DFT results

At the PBE+D3(BJ) level, silver difluoride (P4₂/mnm) shows a crystal density of 5.388 g/cm3, a ⟨d_NN⟩ of 2.071 angstrom, a unit cell dimension a of 5.025 angstrom, a unit cell dimension c of 3.561 angstrom and a smallest separation between any silver atom and another atom of 2.071 angstrom. In experiments on AgF2 (Pbca), the density is 5.942 g/cm³ (293 K). At the PBE level, cuprite-type silver(I) oxide (under biaxial strain of -0.8% in the (001) plane) shows a crystal density of 6.894 g/cm3, a ⟨d_NN⟩ of 2.085 angstrom, a distance from silver to the closest atom in its first coordination shell of 2.085 angstrom, a longest Ag bond length in the first coordination shell of 2.085 angstrom and an out-of-plane strain normal to (001) of 1.518 %. Experimentally, unstrained Ag2O (cubic, Pn-3m) has a density of 7.14 g/cm³ (289.65 K). According to PBE, AuGaSTe (Pm) has a crystal density of 6.254 g/cm3, a ⟨d_NN⟩ of 2.500 angstrom, a unit cell dimension a of 6.729 angstrom, a unit-cell parameter b of 3.845 angstrom, a unit cell dimension c of 8.836 angstrom and an angle between the a and c axes of the conventional cell of 98.00 degrees. According to PBEsol, NdAu₂Sn₂ (I4/mmm) has a crystal density of 10.82 g/cm3, a ⟨d_NN⟩ of 2.875 angstrom, a unit cell dimension a of 4.629 angstrom, a unit cell dimension c of 11.11 angstrom and a ⟨d_NN⟩ (Sn site, 5-fold coordination) of 2.715 angstrom. According to r2SCAN, MgCu₃O₄ (P3m1) has a crystal density of 5.089 g/cm3, a ⟨d_NN⟩ of 1.936 angstrom, a unit cell dimension a of 3.181 angstrom, a unit cell dimension c of 10.38 angstrom and a ⟨d_NN⟩ (Cu site, 4-fold coordination) of 1.950 angstrom. At the PBE level, LuAuSn (F-43m) (-0.8% uniaxial strain along [001]) shows a crystal density of 11.13 g/cm3, a ⟨d_NN⟩ of 2.876 angstrom, a distance from tin to the closest atom in its first coordination shell of 2.876 angstrom, a longest Sn bond length in the first coordination shell of 2.876 angstrom and a mean lateral strain ε_lat of 0.262 %. At the LDA level, Tl4VSnF12 (P-3m1) shows a crystal density of 7.502 g/cm3, a ⟨d_NN⟩ of 2.098 angstrom, a unit cell dimension a of 5.800 angstrom, a unit cell dimension c of 9.233 angstrom and a ⟨d_NN⟩ (V site, 6-fold coordination) of 1.834 angstrom. At the PBE+D3(BJ) level, W₂NbS₄Se₂ (Cm) shows a crystal density of 7.435 g/cm3, a ⟨d_NN⟩ of 2.443 angstrom, a unit cell dimension a of 12.27 angstrom, a unit-cell parameter b of 3.256 angstrom, a unit cell dimension c of 9.605 angstrom and an angle between the a and c axes of the conventional cell of 119.6 degrees.